1. FeNi$_6$ (10$\bar{1}$1) in R$\bar{3}$, #148, 4.1 Å film: HISS calculated energy gap 0.00 eV
2. CaLaNi$_4$Ge$_2$ (11$\bar{2}$0) in P$\bar{6}$m2, #187, 6.1 Å film: HSEsol E$_{vac}$ − E$_F$ 3.49 eV
3. In$_2$AlN$_2$P in Pm, #6, As-on-P substitution (AsP) (next to 4 In), 1 in 4: PET-OMAD-S (machine-learned potential) ΔE$_{sub}$ 0.46 eV
4. Zr3CuAl3Si2 in P-62m, (10-10) surface, 17.4 Å film: hybrid DFT (HSE06) average DOS within approximately ±0.2 eV of the Fermi level 0.372 states/eV per atom
5. AlB$_2$N$_3$ in Pm, #6, neutral vacant Al site (VAl) (site 1 of 2), 48-atom cell: MGGAC net spin magnetisation per cell 2.994 μB, maximum atom-resolved spin moment 0.615 μB
6. CaRuAsF (100) in P4/nmm, #129, 12.1 Å film: AM05 E$_{vac}$ − E$_F$ 3.40 eV
7. CsThS$_2$F in P2$_1$/m, #11: hybrid DFT (HSE06) lattice constant a 8.457 Å, lattice parameter b 4.204 Å, unit-cell edge length c 9.467 Å, volumetric mass density 4.643 g/cm3, average distance from each atom to its closest neighbor 2.588 Å, conventional-cell β 107.8 °
8. SnGe$_3$SeTe$_3$ in Pm, #6, Ag-on-Sn substitution (AgSn), 1 in 4: DFT (PBEsol) ΔE$_{sub}$ 0.54 eV
9. SrGaSi (11$\bar{2}$0) in P$\bar{6}$m2, #187, 4.2 Å film: HSE12s (remark: doubtful: it includes the strain energy of another functional's geometry) surface energy 0.92 J m⁻²
10. tetragonal zircon BiVO4 in I41/amd, (100) surface, 11.0 Å film: PET-OMat-S+D3(BJ) (machine-learned potential) surface energy 0.53 J m⁻²
11. CoPd$_3$Zr$_2$Si$_4$ in C222, #21: TPSS (remark: doubtful: it includes the strain energy of another functional's geometry) energy relative to the composition-weighted average of Co$_2$ZrSi$_2$ and Pd$_2$ZrSi$_2$ in their I4/mmm forms 25.64 meV per atom
12. Ta$_2$AgAl$_3$ (10$\bar{1}$0) in P6$_3$/mmc, #194, 13.4 Å film: r2SCAN+SOC (remark: doubtful: it includes the strain energy of another functional's geometry) surface energy 2.18 J m⁻²
13. LaIr2Ge2 in P4/nmm, neutral Ge vacancy (5-fold site), 30-atom cell: EV93 average DOS within approximately ±0.4 eV of the Fermi level 0.540 states/eV per atom
14. InAlAsSb in P3m1, neutral Al-on-Sb antisite, 36-atom cell: DFT (PBEsol) calculated highest occupied to lowest unoccupied eigenvalue gap 0.000 eV
15. Ga2Al3As3Sb2 in Imm2: PET-OMAD-S (machine-learned potential) cell volume per atom 25.2 Å³ per atom
16. C14 Nb$_2$Ni$_3$Si, neutral vacant Nb site (VNb), 36-atom cell, from the pure elements: DFT (PBEsol) formation enthalpy 2.03 eV